| Crystal | Space group | System | Theory | Reflectance at 589 nm [%] | Refractive index at 589 nm | Extinction coefficient at 589 nm | Refractive index at 193 nm | Extinction coefficient at 193 nm |
|---|---|---|---|---|---|---|---|---|
| tetragonal Co3 Ta1 | I4/mmm | - | DFT-PBEsol | 61.85 | 4.662 | 4.102 | 1.133 | 2.562 |
| tetragonal Al1 Ni5 Se2 | I4/mmm | +2.25% biaxial strain parallel to (001), zero out-of-plane strain | r²SCAN+D3(BJ) | 55.46 | 2.730 | 3.256 | 1.735 | 1.489 |